We ran r²SCAN on C_Si at the coincidence-site interface between C54 TiSi₂(001) and wz-AlN(0001̄) terminated by N (interfacial area of 0.79 nm² per solute, 4:9 surface-cell matching, rotated 0.1°, strains of 2.5% and 1.9% applied to AlN, a the shortest and c the longest lattice axis) (remark: not checked against measurements; an idealized interface, with no sites tried inside the AlN; a lower, rearranged form isn't counted; the conductor would break within itself first; the fracture surfaces are metastable) and found that its free-surface segregation energy from its most stable form, off the lattice sites beside an empty Si site, in bulk TiSi2 (negative if bound) (solute on the TiSi2 fracture surface) is -2.52 eV.